| Formula | Space group | System | Functional | Result |
|---|---|---|---|---|
| KPbIrH6 | P3m1 | neutral K vacancy, 72-atom cell | hybrid DFT (HSE06) | calculated width of the largest electronic gap close to E_F 1.102 eV; calculated ε(lowest unoccupied) − ε(highest occupied) 0.648 eV; total magnetic moment per cell 1 Bohr magnetons; maximum spin magnetic moment on a single atom 0.149 Bohr magnetons |
| cubic Na₃NbSe₄ | I4̄3m | - | DD-r2SCANH | calculated width of the largest electronic gap close to E_F 2.543 eV; calculated ε(lowest unoccupied) − ε(highest occupied) 2.543 eV |
| monoclinic Na₂ScCrSe₄ | P2/m | S at the Se position (SSe) (next to 1 Cr, 3 Na and 2 Sc), 1/16 substitution | DD-r2SCANH | calculated width of the largest electronic gap close to E_F 1.469 eV; calculated ε(lowest unoccupied) − ε(highest occupied) 1.469 eV; total magnetic moment per cell 12 Bohr magnetons; maximum spin magnetic moment on a single atom 3.149 Bohr magnetons |
| rhombohedral CdHg₂ZnS₄ | R3m | neutral vacant S site (VS) (next to 1 Hg and 3 Zn), 32-atom supercell | GW (G0W0 from HSE06) | calculated width of the largest electronic gap close to E_F 1.700 eV; calculated ε(lowest unoccupied) − ε(highest occupied) 1.700 eV |
| trigonal Ac₂PH₂Br | P3̄m1 | Te at the Br position (TeBr), 1/4 substitution | WC | calculated width of the largest electronic gap close to E_F 1.492 eV; calculated ε(lowest unoccupied) − ε(highest occupied) 0.000 eV |
| triclinic HfH₂Se₂ | P1̄ | - | hybrid DFT (HSE06) | calculated width of the largest electronic gap close to E_F 1.377 eV; calculated ε(lowest unoccupied) − ε(highest occupied) 1.377 eV |
| BeAs2 | P21/c | neutral As vacancy (site 3 of 4), 48-atom cell | hybrid DFT (HSE06) | calculated width of the largest electronic gap close to E_F 0.594 eV; calculated ε(lowest unoccupied) − ε(highest occupied) 0.594 eV; total magnetic moment per cell 1 Bohr magnetons; maximum spin magnetic moment on a single atom 0.265 Bohr magnetons |
| orthorhombic Ga₃AlP₂As₂ | Cmm2 | neutral antisite Al on the As sublattice (AlAs), 32-atom supercell | HISS | calculated width of the largest electronic gap close to E_F 0.272 eV; calculated ε(lowest unoccupied) − ε(highest occupied) 0.134 eV; maximum spin magnetic moment on a single atom 0.297 Bohr magnetons |